Crystal, Symmetry, Case, Method, Remark, Result
cation-codoped polar orthorhombic HfO2 containing Lu (3.12% of cation sites) and Ta (3.12% of cation sites), -, "stress-free, one SQS (Hf30LuTaO64), homogeneous switching, polar layers become spacers and spacers become polar", r2SCAN+rVV10, -, mean distance moved by the anions relative to the cations 0.571 Å; average dynamical charge per anion along the switching path -1.95 e
cubic diamond (carbon), -, "Ge-vacancy complex, most favourable atomic arrangement for each defect charge", DD-r2SCAN, -, "relaxation volume (charge state -2, electron reservoir at the VBM) 5.7 Å3; relaxation volume in charge state -2 with the Fermi level at the conduction band minimum 4.0 Å3; formation energy shift per percent of tensile biaxial (001) strain, q = -2, at E_F = E_V -297 meV/%; dE_f/dε for uniaxial stress ∥ [110] (ε > 0 in tension, q = -2, E_F = E_VBM, min. over orientations) -318 meV/%; maximum strain derivative of the defect formation energy over orientations, uniaxial tension along [110], charge state -2, Fermi level at the VBM 24 meV/%"
Σ = 25 [11-2] symmetrical tilt boundary with a (534) boundary plane in b.c.c. iron, -, -, RPBE, the same calculation in r2SCAN missed its lab check, GB energy 1.310 J m⁻²
cubic SrTiO3, Pm-3m, Ru on Ti's site, DFT-HSE06, less sure for a partly filled d or f shell; the host's gap is unsure, donor level (+1/0) above E_v 1.95 eV; donor level (+1/0) below E_c 1.38 eV; acceptor level (0/−1) above E_v 2.32 eV; acceptor level (0/−1) below E_c 1.01 eV; double acceptor level (−1/−2) above E_v 2.66 eV; double acceptor level (−1/−2) below E_c 0.67 eV